First-principles data

## TlLiRb2I4 in P2/m
SevenNet-0+D3(BJ) (machine-learned potential) results
wavenumber of the lowest-lying optical phonon at the Brillouin zone centre (negative if imaginary): -90.65 cm^-1

## PtAlS2 in R-3m
AM05 results
electronic DOS in a window of about ±0.2 eV centered on the Fermi energy: 0.471 states/eV per atom
average Fermi velocity: 4.395 10⁵ m/s

## Ti6Mn4CoPd in I4/mmm
PET-OMat-S (machine-learned potential) results
bulk modulus K: 169 GPa

## Bi6Mg4O13 in Amm2
MS-PBEl results
remark: doubtful
harmonic mean of the directional hole effective masses: 2.139 m0